Simulation summary

GdTaO4(010) [P2/c] covered by Ag(111) [Fm-3m] by r²SCAN+rVV10 (remark: this method failed a lab check: work of separation) -> work of interfacial separation 0.578 J/m²
SiC(110) [F-43m] covered by PbS(100) [Fm-3m] by r²SCAN+rVV10 -> work of interfacial separation 1.28 J/m², shortest interatomic distance across the interface 1.85 Å, interfacial dipole -1.27 eV
TaP(101) [I4_1md] covered by Ti2AlN(0001) [P6_3/mmc], lattice match 4 by r²SCAN+rVV10 -> work of interfacial separation 4.92 J/m², shortest interatomic distance across the interface 2.35 Å, contact potential difference Φ(film) − Φ(substrate) 0.183 eV
Lu2Ti2O7(110) [Fd-3m] covered by InP(110) [F-43m] by r²SCAN+rVV10 -> work of interfacial separation 0.432 J/m², shortest interatomic distance across the interface 1.65 Å, interfacial dipole 1.18 eV
BeTe(110) [F-43m] covered by PrHg(110) [Pm-3m] by r²SCAN+rVV10 -> shortest interatomic distance across the interface 2.93 Å, interfacial dipole -0.810 eV
Sr2Ta2O7(010) [Cmcm] covered by InGaO3(11-20) [P6_3/mmc] by r²SCAN+rVV10 -> work of interfacial separation 1.05 J/m², shortest interatomic distance across the interface 2.18 Å, interfacial dipole 0.127 eV
ZnCdSe (Zn content 37.5%)/Zn0.5625Cd0.125Mg0.3125Se0.375Te0.625 heterojunction, (001) orientation, at the in-plane lattice constant of GaSb by HSE06+SOC -> conduction-band offset (second layer minus the first layer) 0.779 eV, valence-band offset (first layer minus the second layer) -0.271 eV, computed band gap of the first layer 1.49 eV, computed band gap of the second layer 1.99 eV
NaTmS2(10-14) [R-3m] covered by ZnTe(110) [F-43m] by r²SCAN+rVV10 -> work of interfacial separation 0.277 J/m², shortest interatomic distance across the interface 2.41 Å, interfacial dipole 0.619 eV
Ca6Sn2O [#225] by r2SCAN meta-GGA -> cell volume per atom 26.4 Å3/atom
NaYS2(0001) [R-3m] on a K2PtS2(011) [Immm] substrate, lattice match 2 by r²SCAN+rVV10 with HSE06 band edges -> valence-band offset (film minus the substrate) -1.15 eV, conduction-band offset (film minus the substrate) -0.377 eV
PdS(100) [P4_2/m] covered by Au(100) [Fm-3m], lattice match 2 by r²SCAN+rVV10 -> shortest interatomic distance across the interface 2.53 Å, interfacial dipole 0.0133 eV
Pnna GeAsSe(001) on Immm CsO(010) by r²SCAN+rVV10 -> work of interfacial separation 0.334 J/m², shortest interatomic distance across the interface 3.26 Å, interfacial dipole 1.71 eV
a-HfSiO4 with a Tc metal gate by r²SCAN with HSE06 band edges (remark: a learned potential made the glass; doubtful) -> p-SBH 4.52 eV
In6S7(001) [P2_1/m] on a GeO2(10-11) [P3_121] substrate by r²SCAN+rVV10 with HSE06 band edges -> valence-band offset (film minus the substrate) 3.61 eV, conduction-band offset (film minus the substrate) -1.11 eV
a-Al2O3 with a Pt3Hf metal gate by r²SCAN with HSE06 band edges (remark: a learned potential made the glass; doubtful) -> p-SBH 3.48 eV
Na2Te(111) [Fm-3m] covered by CoPt(101) [P4/mmm] by r²SCAN+rVV10 (remark: this method failed a lab check: work of separation) -> work of interfacial separation 0.654 J/m²